Q: What does r2SCAN+rVV10 give for monoclinic V₂MoTe₆ (vanadium molybdenum telluride) [C2/m, no. 12]?
A: The ħω_p is 0.70 eV, the root-mean-square Fermi velocity is 1.91 ×10⁵ m/s, the ρ0 × λ is 206 ×10⁻¹⁶ Ω m², the smallest intraband plasma frequency is 0.41 eV, the plasma frequency along the direction where it is highest is 0.85 eV and the resistivity × MFP along the best axis is 144 ×10⁻¹⁶ Ω m².

Q: What does r²SCAN give for orthorhombic Zr₃CTe [Cmcm, no. 63]?
A: The optical reflectivity R at 450 nm is 41 %, the optical reflectivity R at 550 nm is 47 %, the optical reflectivity R at 633 nm is 53 % and the optical reflectivity R at 650 nm is 53 %.

Q: What does r2SCAN+rVV10 give for monoclinic Cu₂TiS₃ (copper titanium sulfide) [P2₁/m, no. 11]?
A: The effective hole mass for density of states calculations is 3.3 m₀, the effective density of states for holes at T = 300 K is 1.5e+20 per cm³ and the VB1–VB2 splitting is 0.24 eV.

Task: estimate the r2SCAN+rVV10 result for rhombohedral SrBi₂Te₄ (strontium bismuth telluride) [R3̄m, no. 166].
Answer: mean atoms-in-molecules (AIM) basin volume for Sr 20.3 Å³, mean atoms-in-molecules (AIM) basin volume for Bi 27.4 Å³ and mean atoms-in-molecules (AIM) basin volume for Te 43.8 Å³

Q: What does r2SCAN+rVV10 give for rhombohedral K₃Er₃ZrS₈ (potassium erbium zirconium sulfide) [R3̄m, no. 166]?
A: The mean atoms-in-molecules (AIM) basin volume for K is 21.1 Å³, the mean atoms-in-molecules (AIM) basin volume for Er is 14.7 Å³, the mean atoms-in-molecules (AIM) basin volume for Zr is 12.6 Å³ and the mean atoms-in-molecules (AIM) basin volume for S is 32.4 Å³.

Task: estimate the r²SCAN result for NiCo2MnTe6 [R3].
Answer: average Bader charge of Ni 0.17 e, average Bader charge of Co 0.26 e, average Bader charge of Mn 0.84 e and average Bader charge of Te -0.26 e

Q: What does r2SCAN+U give for cubic Eu-Cu compound EuCu [Pm3̄m, no. 221]?
A: The TC is 219 K, the T_MFA is 237 K, the TCW is 237 K and the magnon bandwidth W is 31 meV.

Task: estimate the r²SCAN result for rhombohedral LiZr₂P₃O₁₂ [R3̄c, no. 167].
Answer: electric field gradient asymmetry η at the phosphorus nucleus 0.14

Q: What does r²SCAN give for monoclinic KCuPdSe₅ (potassium copper palladium selenide) [P2₁/m, no. 11]?
A: The r2SCAN gap without SOC is 1.15 eV.

Task: estimate the r²SCAN result for cubic Zr-Pd-Cu-In compound ZrPdCuIn [F4̄3m, no. 216].
Answer: shear modulus μ 43.7 GPa, elastic modulus (E) 119 GPa, Poisson ratio (ν) 0.36, density ρ 9.12 g/cm3, bulk modulus under hydrostatic loading 141 GPa and universal anisotropy index A^U 2.3

Task: estimate the r²SCAN result for tetragonal YScAs₂ (yttrium scandium arsenide) [P4/mmm, no. 123].
Answer: principal EFG component Vzz at the Y site 0.33 ×10²¹ V/m², electric field gradient asymmetry η at the yttrium nucleus 0.00, principal EFG component Vzz at the Sc site -0.21 ×10²¹ V/m², electric field gradient asymmetry η at the scandium nucleus 0.00, magnitude of e²qQ/h at the Sc site 1.12 MHz and highest-frequency Sc NQR line 0.239 MHz

Task: estimate the r²SCAN result for tetragonal NaNi₄P₃ (sodium nickel phosphide) [P4/mmm, no. 123].
Answer: density of states at the Fermi level 0.58 per eV per atom